Computed values

Formula  Space group  Case  Theory  Remark  Result
surface reaction CCHCHCHCHCC* + O* ⟶ CCHCHCCHCC* + OH* on the Ru(10-15) slab  -  -  RPBE//rev-vdW-DF2  not checked against measurements  reaction energy E<sub>rxn</sub>, non-interacting separate adsorbates 0.29 eV
AlRh  No. 221  free-standing (110) nanofilm (thickness 0.42 nm), number of atomic layers: 2, T: 300 K, transport axis: [001]  PBEsol on rescaled r2SCAN geometries  not checked against measurements  ballistic conductance divided by width (G<sub>b</sub>/W) 4.75 G₀/nm; specific ballistic conductance G<sub>b</sub>/A 0.875 ×10¹⁵ S/m²; ratio of ballistic conductance per cross-sectional area to that of the bulk 1.81; conductivity ratio σ/σ<sub>bulk</sub> assuming equal, constant relaxation times 1.20
substrate-free ZrO<sub>2</sub> film 6 cation layers thick, cut parallel to the (001) plane of the monoclinic P21/c crystal  -  adsorbate density 1 H<sub>2</sub>O/27 Å² on each face  LDA on r2SCAN+rVV10 geometries  not checked against measurements; sensitive to the arrangement of H  absolute difference in E<sub>vac</sub> between the top and bottom surfaces 0.00 eV
A-type La<sub>2</sub>O<sub>3</sub>  -  oxygen divacancy, charge -2, spin 1, on the O site with 6 La at a mean 2.73 Å and the O site with 4 La at a mean 2.39 Å, about Cs symmetry, nucleus: La with 6 O at 2.38 to 2.85 Å, 3.69 Å from the atom with the most spin  r2SCAN on HSE06 geometries  -  Voronoi atomic spin population ρ 0.077 electrons
O vacancy near the interface of amorphous Al<sub>2</sub>O<sub>3</sub> on the (001) surface of bixbyite In<sub>2</sub>O<sub>3</sub>  -  1.1 Å into the amorphous Al2O3 from interface 2, total charge +1, reaction: H in the O vacancy → the vacancy + H on a nearby anion  r2SCAN + transition-state theory with a kT/h prefactor  one path at one site in one model; an end point may not be fully relaxed; more than one step, with one saddle converged; the products have a lower arrangement; not checked against measurements  log10(k<sub>rev</sub>/s⁻¹) with zero-point energy correction at 125 °C 1.7; log10(k<sub>rev</sub>/s⁻¹) with zero-point energy correction at 400 °C 6.5
zinc-blende ZnSe  No. 216  Si at the Se position  r2SCAN with HSE06 band edges  a further charge may be stable; a charge may not be stable  upper limit of the stable charge-state range 4 e
Al<sub>2</sub>O<sub>3</sub>(0001) (α phase, bare surface)  -  etch step Cl2(g) → Cl (on 1 Al) + Cl (on 1 O) (Cl2 breaking its Cl-Cl bond), surface unit cell of 1.37 nm²  transition-state theory on rev-vdW-DF2//r2SCAN+rVV10  not checked against measurements  log10 of the reaction rate per free site (s⁻¹) from the gas at 1 Torr and 250 °C 4.0; log10 of the reaction rate per free site (s⁻¹) from the gas at 1 Torr and 600 °C 3.4; log10 of the rate constant (s⁻¹) from the adsorbed state at 25 °C 5.6; log10 of the rate constant (s⁻¹) from the adsorbed state at 250 °C 8.5; log10 of the rate constant (s⁻¹) from the adsorbed state at 600 °C 10.1
polar orthorhombic (Pca21) ZrO2 with In on 12.5% of the cation sites and Ta on 12.5% of the cation sites  -  stress-free, one quasi-random Zr24In4Ta4O64 cell, single domain, axis 1 the long one and 3 along the polarization as counted from fluorite  DFT-LDA  not checked against measurements  piezoelectric charge coefficient (d33) -3.5 pm/V; piezoelectric charge coefficient (d31) -3.2 pm/V; piezoelectric charge coefficient (d32) -1.9 pm/V; piezoelectric charge coefficient (d15) -2.9 pm/V; piezoelectric charge coefficient (d24) 8.6 pm/V; d33,f piezo coefficient of a clamped thin film (c-axis direction) -5.23 pm/V
Ir2Si-terminated MnP-type IrSi(101) / 4 atomic planes of hcp Ru(0001) / Ir2Si-terminated MnP-type IrSi(101) junction  -  in bottom-up order, commensurate supercell of 3:12:3 surface cells, at most 2.8% strain, no twist between close-packed rows, electrodes mutually aligned  r2SCAN + Landauer transport  this method missed its lab check on sharp joins of pure metals; an idealized interface; may not be converged; a lower structure may exist  ASR (area-specific resistance) 8.00 fΩ m²; mean reflection coefficient for electrons 64.2 %; area-normalised Landauer conductance, G/A 0.08028 ×10¹⁵ S/m²
glassy InGaZnO<sub>4</sub>  -  Zn atom (bonded to 4 O; 2.88 Å from the defect) at an O vacancy (charge +2; the missing O was bonded to 1 In, 2 Ga and 1 Zn; nearest metals Ga at 2.3 Å, In at 2.4 Å, Ga at 2.5 Å, Ga at 2.8 Å and Zn at 2.9 Å)  LAK on r2SCAN geometries  such values missed their lab check; a learned potential made the glass  ⁶⁷Zn C_Q 34.4 MHz
H2O adsorbed on bare RuAl(110)  -  coverage 1.00 per nm², intact  r2SCAN+rVV10  -  net Bader charge of the adsorbate 0.04 e; work function change upon adsorption -0.58 eV
a free-standing (100) film of 5 cation layers cut from non-polar orthorhombic (Pbcn) Hf0.5Zr0.5O2  -  indexed on a 4.9 × 5.7 × 5.2 Å cell, Hf and Zr in alternate planes, bare  r2SCAN+rVV10  not checked against measurements  effective coordination number in cation layer 1 from the surface, averaged over both faces 4.7; effective coordination number in cation layer 2 from the surface, averaged over both faces 5.9; effective coordination number in cation layer 3 from the surface, averaged over both faces 5.9
one added water molecule (whole or as two hydroxyls) in amorphous In-Ga-Zn oxide (In:Ga:Zn = 4:2:3)  -  at a site beside a void where it rests at charge 0 as two hydroxyls, with O bonded to In at 2.21 Å, In at 2.24 Å, Zn at 2.44 Å, and O bonded to In at 2.17 Å, In at 2.21 Å, Fermi level at the conduction band minimum, against water vapour  DFT (r2SCAN)  a learned potential made the glass; not checked against measurements, and a related check on crystals missed; without dispersion; one site in one model  defect formation energy, q = 0 -1.47 eV
reaction SiBr* → Br* + Si* on Si-terminated HfSi(210) (axes b < c < a)  -  -  optB88-vdW//rev-vdW-DF2  the same calculation in rev-vdW-DF2 missed its lab check  forward activation barrier from the adsorbed reactant 0.12 eV
amorphous indium gallium zinc oxide (In:Ga:Zn = 1:3:6 in atomic ratio) with interstitial hydrogen  -  -  DD-PBE0  a learned potential made the glass; not checked against measurements; some of its traps are shallow in r2SCAN, and may ionise in a larger cell  standard deviation over sites of the energy difference ΔE (hydroxyl adjacent to two trapped electrons minus hydride) at charge -1 0.44 eV
amorphous In-Ga-Zn-O (In:Ga:Zn = 2:1:3)  -  In atom (bonded to 5 O; 3.65 Å from the defect) at interstitial H (charge -1; as a hydroxyl; nearest metals Zn at 2.5 Å, Zn at 2.5 Å, Zn at 2.6 Å, In at 2.7 Å and In at 2.7 Å)  DFT (r2SCAN)  not checked against measurements; a learned potential made the glass; metals trap two of the electrons, and in HSE06 such forms are almost never as stable as charge +1; includes a lasting rearrangement of the glass; without the cell's charged background, about 0.2 eV higher per unit of positive charge; with the core hole its sign may differ  initial-state indium 1s core-electron binding energy minus its mean value in the film without defects 0.23 eV; defect-induced initial-state shift in the In 1s binding energy of the same atom -0.09 eV
CoSi<sub>2</sub>  No. 225  free-standing (111) nanofilm (thickness 0.31 nm), 3-atomic-layer slab, Si-terminated on both sides, unrelaxed spacing of 0.77 Å to the subsurface Co layer  DFT (r2SCAN)  this method missed its lab check on elements' work functions  work function 4.96 eV
Sc substituting for Al at the coincidence interface of Al3Sc(111) with Si-terminated 3C-SiC(111)  -  substituting on the most compressed Al site, one antisite atom per 1.16 nm², matched at 4:13 surface cells, rotated by 13.9°, SiC strained by 4.1% and 4.1%  DFT (r2SCAN)  not checked against measurements; an idealized interface, with no sites tried inside the SiC  E<sub>seg</sub> vs. substitutional solute in bulk Al<sub>3</sub>Sc (E<sub>seg</sub> < 0: segregation favored) -0.12 eV
SiMe4 adsorbed on Si(100)-(2×1), with one F on each dimer atom  -  coverage 0.85 per nm², intact  r2SCAN+rVV10  -  d<sub>min</sub>(H_ads···F_surf), nonbonded 2.50 Å
Ru cluster of 6 atoms on β-Si<sub>3</sub>N<sub>4</sub>(10-10) carrying 4.5 NH<sub>2</sub>/nm² and 4.5 NH/nm²  -  minimum-energy piled-up or vertical arrangement  r2SCAN+rVV10  -  closest Ru···Ru contact within the cluster 2.26 Å; shortest interatomic distance to N in the surface 2.18 Å; Q<sub>Bader</sub> of the cluster -0.13 e; cluster-projected net spin moment, Hirshfeld scheme 3.8 μB; adhesion energy from a single-point free-cluster reference at the supported geometry (positive if bound) 4.83 eV
OH-terminated amorphous SiO<sub>2</sub> (4.1 OH nm⁻²)  -  reaction Mo(cht)(CO)3 → Mo(cht)(CO)2* + CO (Mo(cht)(CO)3 = tricarbonyl(cycloheptatriene)molybdenum) at a full inhibitor layer of (dimethylamino)trimethylsilane (bound by SiMe3(NMe2) + H* → SiC3H9* + C2H7N; 2.8 per nm²), less one molecule per cell,, 1.45 nm² surface unit cell  r2SCAN+rVV10  not checked against measurements; one patch of a glass that a learned potential made; the slab has a lower form  energy change of reaction from isolated reactants to adsorbed products 0.80 eV; overall energy change of reaction from isolated reactants to isolated products 0.93 eV
the reaction AlH2I* → AlHI* + H* on Al/Ir-terminated IrAl(110)  -  -  rev-vdW-DF2  -  Al–H distance in the transition state, breaking bond 2.75 Å; magnitude of the imaginary vibrational wavenumber at the saddle point, slab kept rigid 403 1/cm; net adsorbate charge at the transition state from Bader analysis 0.88 e; ZPE difference between transition state and initial state -0.05 eV
Al(C<sub>2</sub>H<sub>5</sub>)<sub>3</sub>Br(ads) → Al(C<sub>2</sub>H<sub>5</sub>)<sub>2</sub>Br(ads) + C<sub>2</sub>H<sub>5</sub>(ads) on Al<sub>3</sub>Ta(110) with Al termination  -  -  r2SCAN+rVV10//rev-vdW-DF2  the same calculation in rev-vdW-DF2 missed its lab check; only an estimate, as no saddle converged  forward activation barrier from the adsorbed reactant 0.50 eV
gaseous HfCl2  -  -  ωB97M(2)//PBE0-D3(BJ)  -  E<sub>T</sub> − E<sub>S</sub> 39.9 kJ mol⁻¹